DFT results

Task: estimate the r2SCAN+rVV10 result for Nb2W4PtAl [Pm] (remark: doubtful: it includes the strain energy of another functional's geometry).
Answer: formation energy -0.1 eV per atom

Q: What does DFT-r2SCAN give for a neutral Zn-on-Al antisite in Zn3Al [I4/mmm] (32-atom cell, Zn-rich)?
A: The formation energy is 0.1 eV.

Task: estimate the HSEsol result for Sb substituting for Ru in B2 VRu [Pm-3m] (1 in 16).
Answer: density of states within about 0.4 eV of the Fermi level 0.681 states/eV per atom

Q: What does MACE-MPA-0 (machine-learned potential) give for C2OTi6(001) [P4_2/mnm] (t_film = 9.2 Å)?
A: The surface energy is 2.8 J/m².

Q: What does r2SCAN+D4 give for Bi2O2Sr2Te3(010) [C2/m] (t_film = 4.2 Å)?
A: The calculated smallest direct gap is 1.945 eV.

Task: estimate the DFT (LDA) result for BaCINO(001) [Pnma] (t_film = 17.7 Å).
Answer: electron affinity 2.0 eV

Task: estimate the DFT-r2SCAN result for Nb-site W (W(Nb)) in Nb2Pd9V [P4/mmm] (1 in every 4 substituted) (remark: doubtful: the average over energy may be far from the value at the Fermi level itself, and can even change the other way).
Answer: density of states within about 0.4 eV of the Fermi level 0.656 states/eV per atom and spin polarisation near the Fermi level 40.50 %

Q: What does DFT-PBEsol give for Se-site Te (Te(Se)) (site 1 of 2) in a sheet of Sb2Se3 (1 in every 18 substituted)?
A: The substitution energy is 0.4 eV.

Q: What does DFT-r2SCAN give for Fe-site Ni (Ni(Fe)) in rhombohedral BiFeO3 (1 in every 6 substituted)?
A: The lattice constant a is 5.557 Å, the lattice constant c is 13.77 Å, the mean distance from the doped site to its 6 nearest neighbours is 2.040 Å and the change in volume per atom is -1.086 %.

Task: estimate the r2SCAN+D3(BJ) result for Hf3SSe5 [Cm].
Answer: hole mass (harmonic mean over directions) 0.347 m_e

Task: estimate the DFT-r2SCAN result for Mn2NiO16PtS4 [C2/m] (remark: doubtful: a missing or small moment may come from starting with too little spin, or none).
Answer: magnetic moment 0.5 μB per atom

Task: estimate the PET-OMat-S (machine-learned potential) result for Ag3GaIn2Se6 [C2].
Answer: formation energy -0.4 eV per atom

Q: What does PBEsol+D3(BJ) give for CdGeO3(001) [C2/c] (t_film = 7.9 Å) (remark: doubtful: it includes the strain energy of another functional's geometry)?
A: The surface energy is 1.3 J/m².

Task: estimate the DFT-PBEsol result for a slab model of the (10-10) surface of InLaPdPt (≈8-Å-thick layer).
Answer: work function 3.5 eV

Task: estimate the MACE-MPA-0 (machine-learned potential) result for a neutral Pd vacancy (V(Pd)) (site 3 of 4) in Cu4InPd7 [P-1] (24-atom host supercell, chemical potentials taken from the elemental phases).
Answer: formation energy 1.2 eV

Q: What does DFT-PBEsol give for CdSe4TeZn4 [I-4m2]?
A: The lowest optical phonon at the zone centre (negative if imaginary) is 40.44 cm⁻¹.

Task: estimate the DFT-r2SCAN result for ClCs3F2(10-10) [P-3m1] (t_film = 3.8 Å).
Answer: ionization energy 5.1 eV

Task: estimate the LDA (VWN) result for a slab model of the (0001) surface of Co4Fe (approximately 8 Å thick, {111} in cubic notation, with nickel replacing the outermost cobalt).
Answer: density of states within about 0.2 eV of the Fermi level 1.252 states/eV per atom, spin polarisation near the Fermi level -55.67 % and largest spin moment on one atom 2.396 μB

Task: estimate the optB88-vdW result for Al-site Ge (Ge(Al)) in AlO4W [C2/m] (1 in every 6 substituted).
Answer: net spin moment of the cell 1 μB and largest spin moment on one atom 0.310 μB

Task: estimate the DFT-r2SCAN result for the (110) surface of Ti4RuPd [P4/mmm] (6.5 Å film).
Answer: mean distance to the nearest neighbour 2.612 Å, distance between the film's outermost nuclei 4.261 Å and shortest distance between two atoms 2.561 Å

Task: estimate the DFT-HSE06 result for a neutral In-on-Ga antisite (In(Ga)) (site 2 of 2) in Al2As7Ga2In3 [P1] (supercell size: 28 atoms).
Answer: calculated widest gap near the Fermi level 1.237 eV and calculated gap between filled and empty levels 1.237 eV

Q: What does DFT-HSE06 give for IrRu4 [P-6m2]?
A: The density of states within about 0.4 eV of the Fermi level is 0.606 states/eV per atom.

Task: estimate the MACE-MPA-0 (machine-learned potential) result for the (110) surface of Zr2Ru3PdSi3 [Amm2] (5.3 Å film).
Answer: surface energy 2.1 J/m²

Task: estimate the v2-sregTM result for a neutral W vacancy (site 2 of 2) in W2MoVSe8 [Pmm2] (24-atom cell) (remark: doubtful: a missing or small moment may come from starting with too little spin, or none).
Answer: density of states within about 0.4 eV of the Fermi level 0.630 states/eV per atom